Computed values

## NaCuMnTeSe (P3m1, #156), 3/3 superlattice
BEEF-vdW results
maximum atom-resolved spin moment: 4.267 μB

## iron(II) chloride, sheet, two monolayers in the same orientation, chlorine above chlorine
HSEsol results
remark: doubtful: the run may have ended in a false, metastable or unconverged electronic or spin state
maximum atom-resolved spin moment: 3.658 μB

## Cs2MnCdBr6 (P-3m1, #164), 1/1 superlattice
r2SCAN+rVV10 results
maximum atom-resolved spin moment: 4.597 μB

## BaSrCuO3 (Pmmm), 1 + 1 superlattice
r2SCAN meta-GGA results
remark: doubtful
maximum atom-resolved spin moment: 0.154 μB

## HoCsSe2 (R-3m, #166)
TASK results
maximum atom-resolved spin moment: 3.753 μB

## CsErS2 (R-3m)
HSE06 hybrid DFT results
maximum atom-resolved spin moment: 2.964 μB

## NaSmTe2 (R-3m, #166)
HSE06 hybrid DFT results
maximum atom-resolved spin moment: 5.019 μB

## LaPrS2Cl2 (P4mm, #99), 1/1 superlattice
MGGAC results
maximum atom-resolved spin moment: 1.880 μB

## Li2MnBr2Cl2 (Cmmm), 1 + 1 superlattice
HSE06 hybrid DFT results
maximum atom-resolved spin moment: 4.597 μB

## Y2Co3RuSi4 (P-4m2, #115)
AM05 results
remark: doubtful
maximum atom-resolved spin moment: 0.115 μB

## KRbGd2Se2S2 (P2/m, #10), 1/1 superlattice
LC-ωPBE results
maximum atom-resolved spin moment: 6.992 μB

## CrSCl, sheet, two layers, parallel, Cl over Cr
DFT-LDA results
maximum atom-resolved spin moment: 2.751 μB

## MnPtSe4 (C2/m, #12)
DFT-LDA results
maximum atom-resolved spin moment: 2.403 μB

## SrMgCoGa2 (P4/mmm, #123)
HISS results
remark: doubtful
maximum atom-resolved spin moment: 1.273 μB

## LaAmI6 (P-6, #174), 1/1 superlattice
HSE06 hybrid DFT results
maximum atom-resolved spin moment: 6.033 μB

## RbGdSeS (P2/m, #10)
LC-ωPBE results
maximum atom-resolved spin moment: 6.992 μB